Relaxed structures from a DFT study of O2 adsorbed on Rh(111) precovered with 2.5 Me-amd per nm²

They can include metastable forms and reference structures, such as a clean host or a free molecule. Learned potentials proposed many of the starting structures, and made any amorphous part.

A slab (C16H36N8O2Rh100), relaxed in rev-vdW-DF2 with the first 50 atoms held:
162
Lattice="13.4753 0 0 -6.7377 11.67 0 0 0 25" pbc="T T F"
Rh 0 1.556 6
Rh 2.695 1.556 6
Rh 5.39 1.556 6
Rh 8.085 1.556 6
Rh 10.78 1.556 6
Rh -1.347 3.89 6
Rh 1.348 3.89 6
Rh 4.043 3.89 6
Rh 6.738 3.89 6
Rh 9.433 3.89 6
Rh -2.695 6.224 6
Rh 0 6.224 6
Rh 2.695 6.224 6
Rh 5.39 6.224 6
Rh 8.085 6.224 6
Rh -4.043 8.558 6
Rh -1.347 8.558 6
Rh 1.348 8.558 6
Rh 4.043 8.558 6
Rh 6.738 8.558 6
Rh -5.39 10.892 6
Rh -2.695 10.892 6
Rh 0 10.892 6
Rh 2.695 10.892 6
Rh 5.39 10.892 6
Rh 1.348 0.778 8.2
Rh 4.043 0.778 8.2
Rh 6.738 0.778 8.2
Rh 9.433 0.778 8.2
Rh 12.128 0.778 8.2
Rh 0 3.112 8.2
Rh 2.695 3.112 8.2
Rh 5.39 3.112 8.2
Rh 8.085 3.112 8.2
Rh 10.78 3.112 8.2
Rh -1.347 5.446 8.2
Rh 1.348 5.446 8.2
Rh 4.043 5.446 8.2
Rh 6.738 5.446 8.2
Rh 9.433 5.446 8.2
Rh -2.695 7.78 8.2
Rh 0 7.78 8.2
Rh 2.695 7.78 8.2
Rh 5.39 7.78 8.2
Rh 8.085 7.78 8.2
Rh -4.043 10.114 8.2
Rh -1.347 10.114 8.2
Rh 1.348 10.114 8.2
Rh 4.043 10.114 8.2
Rh 6.738 10.114 8.2
Rh 1.338 2.327 10.339
Rh 6.748 2.33 10.343
Rh -4.04 7.003 10.342
Rh 2.699 9.337 10.349
Rh 4.048 11.664 10.328
Rh 4.04 2.344 10.372
Rh 9.446 2.336 10.404
Rh 12.112 2.335 10.4
Rh -2.693 4.668 10.375
Rh -0.014 4.661 10.373
Rh 2.692 4.663 10.373
Rh 5.381 4.66 10.375
Rh 8.099 4.662 10.372
Rh -1.344 7.016 10.374
Rh 1.358 6.99 10.37
Rh 4.03 6.995 10.364
Rh 6.735 7.009 10.374
Rh -5.389 9.336 10.37
Rh -2.681 9.328 10.369
Rh 0.005 9.333 10.374
Rh 5.405 9.324 10.378
Rh -4.049 11.656 10.377
Rh -1.331 11.663 10.377
Rh 1.355 11.653 10.408
Rh 6.735 11.651 10.407
Rh 0.02 1.566 12.507
Rh 2.688 1.56 12.504
Rh 5.385 1.562 12.507
Rh 8.057 1.568 12.515
Rh 1.335 3.878 12.502
Rh 6.739 3.892 12.506
Rh 0.003 6.227 12.501
Rh 5.414 6.23 12.502
Rh 8.091 6.233 12.502
Rh -2.696 6.253 12.507
Rh -4.031 8.55 12.5
Rh 1.366 8.545 12.498
Rh 4.038 8.528 12.493
Rh -2.708 10.907 12.507
Rh 10.774 1.572 12.587
Rh -1.348 3.903 12.639
Rh 4.044 3.898 12.649
Rh 9.439 3.91 12.648
Rh 2.706 6.211 12.641
Rh -1.347 8.568 12.645
Rh 6.746 8.563 12.639
Rh -5.401 10.889 12.635
Rh -0.004 10.887 12.643
Rh 2.717 10.892 12.576
Rh 5.345 10.909 12.574
O 4.028 11.136 14.23
O 10.764 0.9 14.455
N -1.502 3.881 14.675
N 9.644 3.972 14.684
N 3.948 4.054 14.693
N 2.782 6.074 14.683
N -1.281 8.72 14.684
N 6.836 8.712 14.674
N -5.434 10.709 14.671
N -0.046 10.698 14.678
H 7.553 0.929 14.799
H 2.106 0.964 14.807
H 4.744 2.122 14.812
H 0.578 4.062 14.821
H 7.607 4.409 14.824
H 5.464 7.14 14.794
H -2.669 7.157 14.802
H 1.458 7.688 14.785
C 10.807 3.8 15.322
C 3.422 5.101 15.339
C -0.586 9.663 15.33
C 7.517 9.663 15.32
C 7.405 0.046 15.445
C 1.993 0.068 15.44
C -0.268 3.702 15.431
C 2.161 7.152 15.446
C 4.555 2.982 15.477
C 8.416 4.029 15.47
C -1.942 7.671 15.455
C 6.17 7.673 15.452
H -0.08 2.636 15.668
H -3.725 11.42 15.738
H 8.108 3.033 15.841
H -1.229 6.902 15.813
H 6.882 6.922 15.845
H 2.899 7.895 15.807
H 1.674 11.379 15.756
H 5.527 3.277 15.914
H 1.427 0.367 16.34
H 6.833 0.376 16.331
H 3.889 2.635 16.289
H 8.508 4.719 16.33
H 1.58 6.771 16.306
H -2.503 8.077 16.317
H 5.588 8.096 16.291
H -0.271 4.284 16.371
C 10.815 3.5 16.806
C 3.561 5.184 16.846
C -0.392 9.561 16.829
C 7.709 9.554 16.818
H 11.583 2.749 17.031
H 9.853 3.1 17.138
H 7.665 8.511 17.148
H 0.608 9.913 17.111
H -4.793 9.961 17.116
H 4.493 4.715 17.181
H 3.564 6.225 17.186
H -0.498 8.528 17.177
H -2.438 4.402 17.402
H 2.727 4.667 17.352
H 6.931 10.115 17.361
H -1.127 10.179 17.372

A slab (C16H36N8O2Rh100), relaxed in rev-vdW-DF2 with the first 50 atoms held:
162
Lattice="13.4753 0 0 -6.7377 11.67 0 0 0 25" pbc="T T F"
Rh 0 1.556 6
Rh 2.695 1.556 6
Rh 5.39 1.556 6
Rh 8.085 1.556 6
Rh 10.78 1.556 6
Rh -1.347 3.89 6
Rh 1.348 3.89 6
Rh 4.043 3.89 6
Rh 6.738 3.89 6
Rh 9.433 3.89 6
Rh -2.695 6.224 6
Rh 0 6.224 6
Rh 2.695 6.224 6
Rh 5.39 6.224 6
Rh 8.085 6.224 6
Rh -4.043 8.558 6
Rh -1.347 8.558 6
Rh 1.348 8.558 6
Rh 4.043 8.558 6
Rh 6.738 8.558 6
Rh -5.39 10.892 6
Rh -2.695 10.892 6
Rh 0 10.892 6
Rh 2.695 10.892 6
Rh 5.39 10.892 6
Rh 1.348 0.778 8.2
Rh 4.043 0.778 8.2
Rh 6.738 0.778 8.2
Rh 9.433 0.778 8.2
Rh 12.128 0.778 8.2
Rh 0 3.112 8.2
Rh 2.695 3.112 8.2
Rh 5.39 3.112 8.2
Rh 8.085 3.112 8.2
Rh 10.78 3.112 8.2
Rh -1.347 5.446 8.2
Rh 1.348 5.446 8.2
Rh 4.043 5.446 8.2
Rh 6.738 5.446 8.2
Rh 9.433 5.446 8.2
Rh -2.695 7.78 8.2
Rh 0 7.78 8.2
Rh 2.695 7.78 8.2
Rh 5.39 7.78 8.2
Rh 8.085 7.78 8.2
Rh -4.043 10.114 8.2
Rh -1.347 10.114 8.2
Rh 1.348 10.114 8.2
Rh 4.043 10.114 8.2
Rh 6.738 10.114 8.2
Rh 1.344 2.329 10.346
Rh 0 9.336 10.343
Rh 5.392 9.332 10.342
Rh 2.696 0.017 10.408
Rh -1.348 2.344 10.374
Rh 4.029 2.322 10.374
Rh 6.747 2.328 10.371
Rh 9.419 2.329 10.368
Rh -2.678 4.657 10.366
Rh 0.015 4.654 10.408
Rh 2.674 4.656 10.371
Rh 5.389 4.676 10.366
Rh 8.092 4.686 10.369
Rh -1.332 6.991 10.372
Rh 1.339 6.991 10.382
Rh 4.054 6.99 10.379
Rh 6.743 7.004 10.369
Rh 9.429 7.001 10.372
Rh 2.693 9.345 10.377
Rh -5.387 9.35 10.368
Rh -2.697 9.351 10.374
Rh -6.72 11.665 10.375
Rh -1.36 11.664 10.373
Rh 1.346 11.668 10.376
Rh 4.032 11.662 10.376
Rh -0.028 1.532 12.493
Rh 5.402 1.561 12.506
Rh 10.796 1.568 12.503
Rh 4.088 3.909 12.493
Rh 6.743 3.868 12.499
Rh 9.437 3.892 12.502
Rh -2.713 6.236 12.498
Rh 2.709 6.241 12.512
Rh -4.045 8.541 12.505
Rh -1.351 8.559 12.51
Rh 1.342 8.562 12.508
Rh 4.046 8.561 12.509
Rh 6.73 8.573 12.503
Rh -0.016 10.874 12.504
Rh 5.389 10.886 12.507
Rh 2.705 1.611 12.628
Rh 8.096 1.552 12.642
Rh -1.349 3.902 12.632
Rh 1.394 3.873 12.623
Rh -0.008 6.233 12.643
Rh 8.079 6.221 12.636
Rh -5.39 10.879 12.637
Rh -2.7 10.883 12.633
Rh 5.402 6.227 12.651
Rh 2.693 10.903 12.653
O 2.411 2.141 14.51
O 1.708 3.36 14.509
N 8.202 1.447 14.683
N -1.266 4.045 14.666
N -0.144 6.088 14.677
N 5.599 6.139 14.685
N 7.927 6.285 14.674
N -5.187 10.778 14.669
N -2.863 10.94 14.667
N 2.574 11.065 14.696
H 11.006 2.339 14.808
H 6.976 3.142 14.79
H 3.582 5.588 14.817
H -3.469 6.078 14.805
H 0.538 8.061 14.801
H 3.314 9.114 14.812
H 6.281 10.225 14.809
H -0.778 10.812 14.81
C 8.814 0.457 15.341
C -0.61 5.011 15.318
C 6.761 6.3 15.328
C -4.032 10.977 15.313
C 7.658 2.568 15.442
C 11.726 2.902 15.428
C 9.166 6.421 15.433
C 7.061 10.672 15.448
C -1.635 11.127 15.431
C 4.378 5.979 15.471
C 0.422 7.183 15.46
C 3.135 9.971 15.483
H 5.263 0.521 15.696
H -0.925 2.211 15.693
H -4.103 7.474 15.707
H 8.448 3.266 15.782
H 6.691 11.662 15.778
H 1.424 6.936 15.859
H 4.023 6.941 15.889
H 4.106 10.236 15.944
H 7.069 2.234 16.316
H 4.507 5.254 16.294
H 9.165 5.801 16.347
H -0.239 7.481 16.294
H 2.444 9.633 16.277
H 7.183 10.018 16.331
H 11.203 3.208 16.353
H -1.621 10.516 16.351
C 8.946 0.541 16.848
C -0.392 4.865 16.808
C 6.76 6.51 16.828
C -4.043 11.26 16.8
H -0.109 3.831 17.044
H 1.733 0.007 17.114
H 3.471 0.322 17.05
H 7.561 7.2 17.122
H 9.04 1.582 17.176
H 0.41 5.518 17.163
H 5.809 6.931 17.169
H 3.088 11.664 17.203
H 8.061 0.112 17.348
H -1.307 5.104 17.376
H 6.922 5.562 17.369
H -3.853 10.347 17.39

A slab (C16H36N8O2Rh100), relaxed in rev-vdW-DF2 with the first 50 atoms held:
162
Lattice="13.4753 0 0 -6.7377 11.67 0 0 0 25" pbc="T T F"
Rh 0 1.556 6
Rh 2.695 1.556 6
Rh 5.39 1.556 6
Rh 8.085 1.556 6
Rh 10.78 1.556 6
Rh -1.347 3.89 6
Rh 1.348 3.89 6
Rh 4.043 3.89 6
Rh 6.738 3.89 6
Rh 9.433 3.89 6
Rh -2.695 6.224 6
Rh 0 6.224 6
Rh 2.695 6.224 6
Rh 5.39 6.224 6
Rh 8.085 6.224 6
Rh -4.043 8.558 6
Rh -1.347 8.558 6
Rh 1.348 8.558 6
Rh 4.043 8.558 6
Rh 6.738 8.558 6
Rh -5.39 10.892 6
Rh -2.695 10.892 6
Rh 0 10.892 6
Rh 2.695 10.892 6
Rh 5.39 10.892 6
Rh 1.348 0.778 8.2
Rh 4.043 0.778 8.2
Rh 6.738 0.778 8.2
Rh 9.433 0.778 8.2
Rh 12.128 0.778 8.2
Rh 0 3.112 8.2
Rh 2.695 3.112 8.2
Rh 5.39 3.112 8.2
Rh 8.085 3.112 8.2
Rh 10.78 3.112 8.2
Rh -1.347 5.446 8.2
Rh 1.348 5.446 8.2
Rh 4.043 5.446 8.2
Rh 6.738 5.446 8.2
Rh 9.433 5.446 8.2
Rh -2.695 7.78 8.2
Rh 0 7.78 8.2
Rh 2.695 7.78 8.2
Rh 5.39 7.78 8.2
Rh 8.085 7.78 8.2
Rh -4.043 10.114 8.2
Rh -1.347 10.114 8.2
Rh 1.348 10.114 8.2
Rh 4.043 10.114 8.2
Rh 6.738 10.114 8.2
Rh 1.342 2.326 10.339
Rh -1.347 7.001 10.343
Rh 6.741 6.995 10.342
Rh 4.047 11.666 10.33
Rh 5.39 0.005 10.378
Rh 4.044 2.325 10.369
Rh 6.734 2.319 10.37
Rh 9.45 2.339 10.396
Rh 12.117 2.339 10.401
Rh -2.693 4.671 10.37
Rh -0.011 4.661 10.375
Rh 2.709 4.659 10.372
Rh 5.381 4.654 10.368
Rh 8.101 4.655 10.375
Rh -4.04 7.017 10.373
Rh 1.35 7.01 10.373
Rh 4.043 7.011 10.361
Rh -2.704 9.332 10.377
Rh 0.02 9.33 10.376
Rh 2.699 9.337 10.386
Rh 5.376 9.329 10.384
Rh 8.08 9.333 10.371
Rh 6.731 11.647 10.407
Rh -4.057 11.66 10.373
Rh 1.371 11.662 10.374
Rh 2.682 1.55 12.504
Rh 0.022 1.565 12.506
Rh 8.071 1.556 12.506
Rh 1.348 3.883 12.503
Rh 6.755 3.912 12.502
Rh 0 6.231 12.509
Rh 2.688 6.187 12.498
Rh 5.403 6.215 12.502
Rh 8.073 6.232 12.507
Rh -2.689 6.258 12.501
Rh 6.727 8.537 12.502
Rh -1.341 8.563 12.509
Rh -2.677 10.901 12.511
Rh 0.011 10.893 12.506
Rh 5.392 1.565 12.638
Rh 10.782 1.587 12.579
Rh -1.349 3.916 12.643
Rh 4.051 3.88 12.646
Rh 9.434 3.912 12.639
Rh 1.353 8.544 12.649
Rh 4.035 8.498 12.611
Rh -4.043 8.571 12.645
Rh -5.391 10.889 12.638
Rh 2.71 10.933 12.584
Rh 5.362 10.902 12.574
O 4.044 11.184 14.238
O 10.808 0.937 14.453
N 3.893 8.435 14.65
N 5.265 1.687 14.676
H 7.534 3.517 14.743
N 4.153 3.735 14.685
N 9.596 3.878 14.675
N -1.545 3.961 14.679
N 1.562 8.509 14.684
N -4.184 8.697 14.682
N -5.287 10.752 14.677
H 6.554 0.047 14.816
H 0.832 1.075 14.786
H 0.539 3.828 14.777
H 3.48 5.713 14.807
H -2.961 7.005 14.819
H 5.955 8.088 14.762
H -0.509 8.253 14.817
C 4.625 2.662 15.329
C 10.761 3.916 15.329
C 2.74 8.562 15.315
C -4.82 9.683 15.328
C 0.872 0.186 15.439
C 5.804 0.566 15.438
C 8.369 3.688 15.443
C 5.138 8.457 15.409
C -0.315 3.969 15.462
C 3.608 4.84 15.468
C -3.651 7.582 15.458
C 0.338 8.493 15.481
H 5.4 9.483 15.728
H -1.717 11.494 15.693
H 9.027 6.886 15.785
H 6.571 11.648 15.761
H 2.615 4.605 15.897
H 0.124 9.474 15.944
H 8.108 4.58 16.045
H -0.157 4.936 15.979
H 8.43 2.804 16.103
H -0.287 3.152 16.205
H 1.486 0.453 16.318
H 4.29 5.141 16.285
H 0.37 7.72 16.271
H 5.099 7.798 16.294
H -3.083 7.922 16.343
H 6.313 0.892 16.362
C 4.428 2.542 16.826
C 10.769 3.898 16.842
C 2.785 8.771 16.813
C -5.016 9.569 16.826
H 4.255 1.496 17.11
H 8.261 8.529 17.111
H 3.6 9.46 17.07
H 10.923 2.869 17.206
H 3.568 3.13 17.162
H -1.896 4.52 17.241
H 1.851 9.197 17.189
H -5.858 10.18 17.166
H 9.825 4.265 17.257
H 2.967 7.823 17.347
H 5.315 2.894 17.378
H -4.116 9.896 17.375
